Computed values

hydroxylated (101) face of α-cristobalite SiO<sub>2</sub> with 4.9 OH nm⁻² present as single silanols, band of the Si-O stretch of OH bonded to Si (mixed with the motion of the slab's own bonds; 2 modes per cell) at the reacting site after the step O-H* + Si(nPr)Cl3 → O-SiCl3* + C3H8, 1.6 nm² supercell / r2SCAN+rVV10 (remark: such values missed their lab check in r2SCAN+rVV10; the product may have lower forms) / harmonic wavenumber (intensity-weighted mean) 971 cm-1 / harmonic wavenumber with D in place of H 945 cm-1
m-HfO<sub>2</sub>(-111) surface without adsorbates, band of the C-H stretch of CH3 bonded to N (the higher in wavenumber of 2 such; one mode per cell) at the reacting site after the step SiMe2(NMe2)2 → SiMe2(NMe2)* + NMe2*, 1.3 nm² supercell / rev-vdW-DF2 (remark: such values missed their lab check in r2SCAN+rVV10; the product may have lower forms) / harmonic wavenumber 3063 cm-1
hexagonal La2O3 in P-3m1, F on O's site next to Si on La's site, charge 0, at a 4-fold site of O, C1 but nearly Cs symmetry, local vibrational mode: the 2nd highest of 2 / HSE06 at r2SCAN's lattice (remark: its lab check passed, but had no case like this) / harmonic wavenumber 666 cm-1
zinc-blende InP in #216, interstitial H complexed with interstitial H (H<sub>i</sub>–H<sub>i</sub>), charge 0, D2d symmetry, local vibrational mode: the 3rd highest of 3, mainly a rattling of the whole H2 molecule / HSE06 at r2SCAN's lattice / harmonic wavenumber (64-site cell, one k-point) 547 cm-1
amorphous InGaZnO4 with 6.9 OH per nm², band of the bend of OH bonded to two Zn (mixed with the bend of OH bonded to Ga and In; the lower in wavenumber of 2 such; one mode per cell) at the reacting site after the step O-SiH2(NEt2)* + H2O → O-SiH2(OH)* + HNEt2 (earlier: SiH2(NEt2)2 binds at O-H and loses NEt2 as HNEt2), 1.2 nm² cell / rev-vdW-DF2 (remark: such values missed their lab check in r2SCAN+rVV10; one small patch, and a learned potential made the glass; the product may have lower forms) / harmonic wavenumber 679 cm-1
hydroxylated α-Al<sub>2</sub>O<sub>3</sub>(0001) slab bearing 15.3 bridging OH per square nanometer of surface, band of the C-C stretch of CH3 bonded to C (mixed with the rock of CH3 bonded to C; one mode per cell) at the reacting site after the step O-H* + Ru(EtCp)2 → O-Ru(EtCp)* + EtCpH, 1.4 nm² supercell / r2SCAN+rVV10 (remark: such values missed their lab check in r2SCAN+rVV10; the product may have lower forms) / harmonic wavenumber 984 cm-1 / harmonic wavenumber with D in place of H 761 cm-1
2H-WS2 in P63/mmc, vacancy of W next to interstitial H, 2H polytype, at the measured lattice, charge 0, Cs symmetry, local vibrational mode: the 2nd highest of 3, a bend or wag of H across its bond to S / HSE06 / harmonic wavenumber 714 cm-1
clean GaAs(110), band of the Ga-Cl stretch of Cl bonded to Ga (one mode per cell) at the reacting site after the step MoO2Cl2 → MoO2Cl* + Cl*, 1.4 nm² supercell / r2SCAN+rVV10 (remark: the product may have lower forms) / harmonic wavenumber 371 cm-1
clean Ru(0001), band of the skeletal bend at N bonded to two C and two Ru (mixed with the rock of CH3 bonded to N; symmetric Ru-N stretch of N bonded to two C and two Ru; the highest in wavenumber of 3 such; one mode per cell) at the reacting site before the step NMe2* → MeN=CH2* + H* (earlier: NMe2 is adsorbed alone), 1.0 nm² supercell / rev-vdW-DF2 (remark: such values missed their lab check in r2SCAN+rVV10) / harmonic wavenumber 503 cm-1
B1 MgO, Ti dopant on a Mg site complexed with interstitial H (Ti<sub>Mg</sub>–H<sub>i</sub>), charge +1, C3v symmetry, local vibrational mode: the highest of 2, mainly a stretch of Ti-H / RPBE at r2SCAN's lattice / harmonic wavenumber 2079 cm-1
β-Si3N4(0001) with 6.0 NH2 and 6.0 NH per nm², band of the antisymmetric deformation of CH3 bonded to C (mixed with the antisymmetric deformation of CH3 bonded to N; 12 modes per cell) at the reacting site after the step N-H* + Mo(NtBu)2(NMe2)2 → N-Mo(NtBu)2(NMe2)* + HNMe2, 1.5 nm² cell / rev-vdW-DF2 (remark: such values missed their lab check in r2SCAN+rVV10; the product may have lower forms) / harmonic wavenumber (intensity-weighted mean) 1435 cm-1
(110) face of zinc-blende ZnS covered with one H<sub>2</sub>S per outermost zinc atom, with one in three molecules dissociated into SH and H, band of the S-H stretch of weakly hydrogen-bonded SH2 bonded to Zn (the 4th highest in wavenumber of 4 such; one mode per cell), 1.2 nm² supercell / PBEsol / harmonic wavenumber 2163 cm-1
Si(111) slab with a single H atom adsorbed on every top-layer atom, band of the antisymmetric Si-C stretch of CH3 bonded to Si (mixed with the rock of CH3 bonded to Si; 2 modes per cell) at the reacting site after the step Si-H* + SiMe3(NMe2) → Si-SiMe3* + HNMe2, 1.2 nm² supercell / rev-vdW-DF2 (remark: the product may have lower forms) / harmonic wavenumber (intensity-weighted mean) 675 cm-1
clean Ge(100)-p(2×2) with buckled dimers, band of the symmetric N-C stretch of CH3 bonded to N (one mode per cell) at the reacting site after the step SiMe3(NMe2) → SiMe3* + NMe2*, 1.3 nm² supercell / PBEsol (remark: the product may have lower forms) / harmonic wavenumber 949 cm-1
4H-SiC, P dopant on a Si site complexed with a Si-site vacancy (PSi–VSi), 4H polytype, charge -2, C1 but nearly Cs symmetry, local vibrational mode: the highest of 3 found about its light atoms, mainly a stretch of C-P / HSE06 at r2SCAN's lattice / harmonic wavenumber 1043 cm-1
CuAu-I ordered InGaAs2 in P-4m2, vacancy of As next to interstitial H, In and Ga in alternate (001) planes (the real alloy is mostly random), charge +2, C2v symmetry, local vibrational mode: the highest of 3, an asymmetric In-H-In stretch / PBEsol at r2SCAN's lattice (remark: the structure may be metastable in r2SCAN; rough, as the stretch pulls hard on its neighbours) / harmonic wavenumber (64-site cell, one k-point) 940 cm-1
clean Al(111), band of the antisymmetric Al-N stretch of N bonded to two Al and two C (mixed with the skeletal bend at N bonded to two Al and two C; one mode per cell) at the reacting site after the step SiMe3* → SiMe2* + Me* (earlier: SiMe3(NMe2) dissociates at its bond to NMe2), 1.1 nm² supercell / rev-vdW-DF2 (remark: such values missed their lab check in r2SCAN+rVV10; the product may have lower forms) / harmonic wavenumber 459 cm-1
AlN(10-10), with one OH on each top Al and one H on each top N, band of the torsion of CH3 bonded to N (mixed with the skeletal bend at Hf bonded to three N and two O; 3 modes per cell) at the reacting site after the step O-H* + Hf(NMe2)4 → O-Hf(NMe2)3* + HNMe2, 0.9 nm² cell / r2SCAN+rVV10 (remark: noisy force constants; the product may have lower forms; less sure, as it couples to atoms that were held) / harmonic wavenumber (intensity-weighted mean) 331 cm-1 / harmonic wavenumber with D in place of H 282 cm-1
clean Cu(111), band of the antisymmetric C-H stretch of CH3 bonded to Si (6 modes per cell) at the reacting site after the step SiMe3(NMe2) → SiMe3* + NMe2*, 0.9 nm² supercell / rev-vdW-DF2 (remark: such values missed their lab check in r2SCAN+rVV10; the product may have lower forms) / harmonic wavenumber (intensity-weighted mean) 2986 cm-1
clean Mo(110), band of the antisymmetric C-H stretch of CH3 bonded to O (2 modes per cell) at the reacting site before the step OMe* → H2C=O* + H* (earlier: OMe is adsorbed alone), 1.1 nm² supercell / r2SCAN+rVV10 (remark: such values missed their lab check in r2SCAN+rVV10) / harmonic wavenumber (intensity-weighted mean) 3096 cm-1 / anharmonic wavenumber (Morse estimate) 2965 cm-1 / harmonic wavenumber with D in place of H 2298 cm-1
cubic BAs, C dopant on an As site complexed with interstitial H (C<sub>As</sub>–H<sub>i</sub>), charge -1, C3v symmetry, local vibrational mode: the highest of 7 found about its light atoms, mainly a stretch of B-H / r2SCAN (remark: further local modes may be missing; rough, as the stretch pulls hard on its neighbours) / harmonic wavenumber 2165 cm-1 / harmonic wavenumber (64-site cell, one k-point) 2138 cm-1 / harmonic wavenumber (D in place of the defect's H) 1604 cm-1 / harmonic wavenumber (¹⁰B in place of ¹¹B at a B 1.21 Å from the defect's H) 2174 cm-1
2H-MoS<sub>2</sub> in #194, C dopant on a S site complexed with a C dopant on a S site (CS–CS), 2H polytype, at the measured lattice, charge 0, D3h symmetry, local vibrational mode: the 4th highest of 5, shared by the defect's C and C / r2SCAN / harmonic wavenumber 529 cm-1 / harmonic wavenumber (¹³C in place of ¹²C at both of the defect's C) 513 cm-1
cubic ZnTe, P dopant on a Te site complexed with interstitial H (P<sub>Te</sub>–H<sub>i</sub>), charge 0, C3v symmetry, local vibrational mode: the 4th highest of 7 found about its light atoms / r2SCAN (remark: the defect has a further local mode, which wasn't calculated) / harmonic wavenumber 244 cm-1
Si<sub>0.25</sub>Ge<sub>0.75</sub>(001)-2×1:H (termination intact outside the reaction site), band of the antisymmetric B-H stretch of BH2 bonded to two Si (one mode per cell) at the reacting site after the step B2H6(g) → BH3* + BH3(g) (at the two atoms of one dimer (bare Si and bare Si)), 2.5 nm² supercell / rev-vdW-DF2 (remark: the product may have lower forms) / harmonic wavenumber 2540 cm-1